P at an W site in a-W₂N, site average / PBEsol on r2SCAN geometries (remark: not checked against measurements; a learned potential made the glass; some hops differ from the host atom's; sites were chosen for an easy hop of the host's atom) / binding energy to a neighbouring W vacancy (positive if they attract) 0.41 eV
Cu at an W site in a-W₆₄B₂₀N₁₆, site average / DFT (r2SCAN) (remark: not checked against measurements; a learned potential made the glass; only 2 sites gave a value; sites were chosen for an easy hop of the host's atom) / binding energy to a neighbouring W vacancy (positive if they attract) 0.14 eV / barrier to hop into a neighbouring W vacancy 0.34 eV / activation energy of the vacancy hop relative to W's own (barrier difference less binding) -0.60 eV
Cu at an W site in a-Ta₄₀W₃₅Si₂₅, site average / PBEsol on r2SCAN geometries (remark: not checked against measurements; a learned potential made the glass; only 1 site gave a value; sites were chosen for an easy hop of the host's atom) / binding energy to a neighbouring W vacancy (positive if they attract) 0.36 eV / barrier to hop into a neighbouring W vacancy 2.14 eV / activation energy of the vacancy hop relative to W's own (barrier difference less binding) -0.96 eV
Sn at an W site in a-W₂N, site average / RPBE on r2SCAN geometries (remark: not checked against measurements; a learned potential made the glass; sites were chosen for an easy hop of the host's atom) / binding energy to a neighbouring W vacancy (positive if they attract) 0.57 eV
Ag at an W site in a-WSi₂, site average / RPBE on r2SCAN geometries (remark: not checked against measurements; a learned potential made the glass; some hops differ from the host atom's; sites were chosen for an easy hop of the host's atom) / binding energy to a neighbouring W vacancy (positive if they attract) 0.50 eV
Li on W's site in amorphous W2N, mean over sites / DFT (r2SCAN) (remark: not checked against measurements; a learned potential made the glass; some hops differ from the host atom's; sites were chosen for an easy hop of the host's atom) / binding energy to a neighbouring W vacancy (positive if they attract) 0.12 eV / activation energy of the vacancy hop relative to W's own (barrier difference less binding) -1.71 eV
Ti at an W site in a-W₄N, site average / PBEsol on r2SCAN geometries (remark: not checked against measurements; a learned potential made the glass; sites were chosen for an easy hop of the host's atom) / binding energy to a neighbouring W vacancy (positive if they attract) 0.16 eV
Ru at an W site in a-WN, site average / DFT (r2SCAN) (remark: not checked against measurements; a learned potential made the glass; some hops differ from the host atom's; sites were chosen for an easy hop of the host's atom) / binding energy to a neighbouring W vacancy (positive if they attract) -0.23 eV / activation energy of the vacancy hop relative to W's own (barrier difference less binding) -0.26 eV